Simulation summary

half-Heusler LiAlGe
functional: PBEsol
lattice constant a: 5.953 Å
density: 3.355 g/cm³
mean distance to the nearest neighbour: 2.578 Å
mean distance from Ge to its 8 nearest neighbours: 2.578 Å
measured: a = 5.977 Å (MgAgAs type)